First-principles data

Q: What does EAM (force field) give for CoPd (P6̄m2) (+1.5% uniaxial strain along [0001], other dimensions held)?
A: The energy difference ΔE with respect to the unstrained lattice is 2.184 meV per atom and the stress along the uniaxial loading direction (positive for tension) is 3.504 GPa.

Task: estimate the SevenNet-l3i5 (machine-learned potential) result for GeZrO₄ (P2₁/m) (-1% uniaxial strain along [010]).
Answer: energy difference ΔE with respect to the unstrained lattice 0.601 meV per atom and stress along the uniaxial loading direction (positive for tension) -1.618 GPa

Q: What does SevenNet-0 (machine-learned potential) give for paraelectric lithium niobate (-3% biaxial strain in the (0001) plane)?
A: The energy difference ΔE with respect to the unstrained lattice is 15.29 meV per atom and the mean in-plane stress (negative in compression) is -7.697 GPa.

Q: What does MEAM (force field) give for MnFeCo2Ni4 (Pmm2) (+3.6% uniaxial strain along [001])?
A: The energy difference ΔE with respect to the unstrained lattice is 7.268 meV per atom and the stress along the uniaxial loading direction (positive for tension) is 5.836 GPa.